Simulation summary

Calculations on the reaction O-H* + RuO4 → O-RuO3(OH)* at a full inhibitor layer of trimethoxy(phenyl)silane (bound by SiPh(OMe)3 + H* → SiC8H11O2* + CH4O; 2.1 per nm²), less one molecule per cell, on amorphous SiO2 with 4.1 OH per 100 Å² of surface (1.45 nm² of surface per supercell) with HSE06-D3(BJ)//r2SCAN+rVV10 (remark: not checked against measurements; a lower path may exist; one patch of a glass that a learned potential made; the reference layer relaxed to a lower form; the slab has a lower form) yield a saddle-point energy relative to the isolated reactants of 1.08 eV, a ΔE‡ (from the adsorbed state) of 1.75 eV and a TS energy on the inhibited surface relative to that on the uninhibited surface, each at its best site of 0.27 eV. With r2SCAN+rVV10, we obtain for the reaction O-H* + Si2Cl6 → O-Si(SiCl3)Cl2* + HCl (first ligand exchange; SiCl3 = trichlorosilyl) on hydroxylated α-Al2O3(0001), with 15.3 bridging OH per nm² (1.37 nm² cell) (remark: this method missed its lab check on barriers) an energy of the transition state above the separated reactants of 0.17 eV. Calculations on the reaction RuO4 → RuO3* + O* at a full inhibitor layer of thiophene (bound by thiophene → C4H4S*; 2.5 per nm²) on Ru (0001), bare (1.57 nm² of surface per supercell) with rev-vdW-DF2//r2SCAN+rVV10 (remark: not checked against measurements; an unconfirmed saddle) yield a saddle-point energy relative to the isolated reactants of -2.10 eV, a ΔE‡ (from the adsorbed state) of 0.47 eV and a TS energy on the inhibited surface relative to that on the uninhibited surface, each at its best site of 2.44 eV. With optB88-vdW//r2SCAN+rVV10, we obtain for the reaction Hf(OiPr)4 → C12H27HfO4* + H* (by C-H scission; Hf(OiPr)4 = tetraisopropoxohafnium) at a full inhibitor layer of acetic acid (bound by AcOH → C2H3O2* + ½ H2; 7.4 per nm²), less one molecule per cell, on W (110), bare (1.48 nm² of surface per supercell) (remark: not checked against measurements) a saddle-point energy relative to the isolated reactants of 1.69 eV, a ΔE‡ (from the adsorbed state) of 2.71 eV, a TS energy on the inhibited surface relative to that on the uninhibited surface, each at its best site of 4.55 eV and an energy of the adsorbed products relative to the separated reactants of 1.41 eV. With optB88-vdW//r2SCAN+rVV10, we obtain for the reaction N-H* + Hf(NMe2)4 → N-Hf(NMe2)3* + HNMe2 (Hf(NMe2)4 = tetrakis(dimethylamido)hafnium) at a full inhibitor layer of hexafluoroacetylacetone (enol) (bound by Hhfac + NH2* → C5HO2F6* + NH3; 1.7 per nm²) on a-Si3N4 with an areal density of 4.3 per nm² for NH2 and 4.3 per nm² for NH (1.16 nm² of surface per supercell) (remark: not checked against measurements; its edge-sharing tetrahedra may be unusually reactive; one patch of a glass that a learned potential made; the slab has a lower form) a saddle-point energy relative to the isolated reactants of 1.10 eV, a ΔE‡ (from the adsorbed state) of 2.09 eV, a TS energy on the inhibited surface relative to that on the uninhibited surface, each at its best site of 2.04 eV and a reaction energy from the separated reactants to the separated products of 1.42 eV.